Computed values

compound; space group; system; theory; remark; result
MgSnAsP; I2_12_12_1; Sb replacing Sn (Sb_{Sn}); r2SCAN+rVV10 with HSE06 band edges; -; emission width at 300 K (hole capture at charge 0) 0.26 eV
m-zirconium oxide; -; oxygen–zirconium divacancy (V_{O}–V_{Zr}); r²SCAN; the host may rearrange around v_O–v_Zr(0); metastable transition level above valence band (0/-1) 1.12 eV